DFT results

With SevenNet-0 (machine-learned potential), we obtain for RuNi2Pt3 [Amm2] a shear modulus (Hill average) of 53.00 GPa, a Young's modulus (Hill average) of 147.6 GPa, a highest zone-centre vibration of the computed cell of 211.0 cm⁻¹, an energy of mixing from RuNi5 and RuPt5 in the Amm2 structure of -19.87 meV/atom, a Poisson's ratio (Hill average) of 0.392 and a longitudinal speed of sound in a polycrystal of 4.325 km/s.
With PET-OMAD-S (machine-learned potential), we obtain for BiSnAg [I4mm] a shear modulus (Hill average) of 9.16 GPa, a Young's modulus (Hill average) of 26.17 GPa, an elastic constant C11 of 82.19 GPa, an elastic constant C12 of 57.20 GPa, an elastic constant C13 of 50.70 GPa and an elastic constant C33 of 68.76 GPa.
With HSE06, we obtain for Ag3K3SbAs [R3m] a shear modulus (Hill average) of 9.24 GPa, a Young's modulus (Hill average) of 24.22 GPa, an energy of mixing from K3Ag3Sb2 and K3Ag3As2 in the R-3m structure of 3.585 meV/atom, a Poisson's ratio (Hill average) of 0.310, a longitudinal speed of sound in a polycrystal of 2.778 km/s and a transverse speed of sound in a polycrystal of 1.456 km/s.
Calculations on Pb3SnAu2Sr3 [Cm] with MACE-MPA-0 (machine-learned potential) (remark: doubtful: this method may have relaxed the cell to another structure than the given one) yield a shear modulus (Hill average) of 12.40 GPa, a Young's modulus (Hill average) of 32.81 GPa, a highest zone-centre vibration of the computed cell of 129.1 cm⁻¹ and an energy of mixing from Sr3Au2Sn4 and Sr3Au2Pb4 in the C2/m structure of -4.014 meV/atom.
With r²SCAN, we obtain for GaSi2P [I-42d] a shear modulus (Hill average) of 62.24 GPa, a Young's modulus (Hill average) of 150.4 GPa, an elastic constant C11 of 148.7 GPa, an elastic constant C12 of 56.54 GPa, an elastic constant C13 of 54.75 GPa and an elastic constant C33 of 144.3 GPa.
With PET-OMAD-S (machine-learned potential), we obtain for CdPb2SnTe4 [P2/m] a shear modulus (Hill average) of 21.14 GPa, a Young's modulus (Hill average) of 54.67 GPa, a highest zone-centre vibration of the computed cell of 115.1 cm⁻¹, an energy of mixing from Pb3CdTe4 and Sn3CdTe4 in the Cmmm structure of -3.045 meV/atom, a Poisson's ratio (Hill average) of 0.293 and a longitudinal speed of sound in a polycrystal of 3.058 km/s.
Calculations on Cu4ScLa [P6/mmm] with PET-OMat-S (machine-learned potential) yield a shear modulus (Hill average) of 17.05 GPa, a Young's modulus (Hill average) of 47.63 GPa, an elastic constant C11 of 125.5 GPa, an elastic constant C12 of 82.97 GPa, an elastic constant C13 of 53.29 GPa and an elastic constant C33 of 88.73 GPa.
Calculations on Al3Co [P63/mmc] with PET-OMat-S (machine-learned potential) yield a shear modulus (Hill average) of 54.30 GPa, a Young's modulus (Hill average) of 142.2 GPa, an elastic constant C11 of 207.7 GPa, an elastic constant C12 of 134.0 GPa, an elastic constant C13 of 48.86 GPa and an elastic constant C33 of 242.1 GPa.
With MACE-MPA-0 (machine-learned potential), we obtain for MoW2Nb8 [C2/m] a shear modulus (Hill average) of 37.73 GPa, a Young's modulus (Hill average) of 106.9 GPa, a Poisson's ratio (Hill average) of 0.417, a longitudinal speed of sound in a polycrystal of 5.042 km/s, a transverse speed of sound in a polycrystal of 1.905 km/s and an elastic Debye temperature of 247.8 K.
Calculations on Cu3NiCo2 [P3m1] with SevenNet-0 (machine-learned potential) yield a shear modulus (Hill average) of 44.05 GPa, a Young's modulus (Hill average) of 121.1 GPa, an elastic constant C11 of 246.5 GPa, an elastic constant C12 of 154.4 GPa, an elastic constant C13 of 99.79 GPa and an elastic constant C33 of 254.0 GPa.
Calculations on MnK2H6 [Fm-3m] with PBEsol yield a shear modulus (Hill average) of 9.04 GPa, a Young's modulus (Hill average) of 22.89 GPa, an elastic constant C11 of 28.25 GPa, an elastic constant C12 of 10.35 GPa, an elastic constant C44 of 9.10 GPa and a largest spin moment on one atom of 3.054 μB.
Calculations on TiCsSe2 [C2/c] with r²SCAN yield a shear modulus (Hill average) of 7.04 GPa, a Young's modulus (Hill average) of 18.24 GPa, a largest spin moment on one atom of 0.861 μB, a Poisson's ratio (Hill average) of 0.295, a longitudinal speed of sound in a polycrystal of 2.491 km/s and a transverse speed of sound in a polycrystal of 1.343 km/s.
Calculations on ordered PdNiSn0.75Ge0.25 [Cm] with MACE-MPA-0 (machine-learned potential) yield a shear modulus (Hill average) of 30.37 GPa, a Young's modulus (Hill average) of 83.99 GPa, a highest zone-centre vibration of the computed cell of 235.1 cm⁻¹, an energy of mixing from PdNiSn and PdNiGe in the P21/m structure of 23.99 meV/atom, a Poisson's ratio (Hill average) of 0.383 and a longitudinal speed of sound in a polycrystal of 4.058 km/s.
Calculations on Nb3Mo2CrC5N [Cm] with PET-OMat-S (machine-learned potential) (remark: not the ground state) yield a shear modulus (Hill average) of 146.0 GPa, a Young's modulus (Hill average) of 369.8 GPa, a highest zone-centre vibration of the computed cell of 673.8 cm⁻¹, an energy of mixing from Nb3Mo2CrN6 and Nb3Mo2CrC6 in the C2/m structure of -3.483 meV/atom, a Poisson's ratio (Hill average) of 0.266 and a longitudinal speed of sound in a polycrystal of 7.755 km/s.
With MACE-MPA-0 (machine-learned potential), we obtain for HfVO4 [P2/c] a shear modulus (Hill average) of 78.63 GPa, a Young's modulus (Hill average) of 202.9 GPa, a Poisson's ratio (Hill average) of 0.290, a longitudinal speed of sound in a polycrystal of 5.917 km/s, a transverse speed of sound in a polycrystal of 3.217 km/s and an elastic Debye temperature of 485.1 K.
With PET-OMAD-S (machine-learned potential), we obtain for SrCu3Ge2 [C2/m] a shear modulus (Hill average) of 32.26 GPa, a Young's modulus (Hill average) of 84.55 GPa, a Poisson's ratio (Hill average) of 0.310, a longitudinal speed of sound in a polycrystal of 4.148 km/s, a transverse speed of sound in a polycrystal of 2.175 km/s and an elastic Debye temperature of 280.6 K.